Within r²SCAN+rVV10, CsPbSeF in R-3m is found to have a theoretical E$_{g}$ (direct) of 2.27 eV and a theoretical SOC-corrected band gap of 1.30 eV.